## Na<sub>2</sub>B<sub>2</sub>Se<sub>7</sub> (C2/c)
r²SCAN results
mean Na Bader volume: 11.3 Å^3
mean B Bader volume: 6.4 Å^3
mean Se Bader volume: 32.5 Å^3

## Ca3Cu9Al2 (Immm)
r²SCAN results
mean Ca Bader volume: 14.6 Å^3
mean Cu Bader volume: 19.3 Å^3
mean Al Bader volume: 11.5 Å^3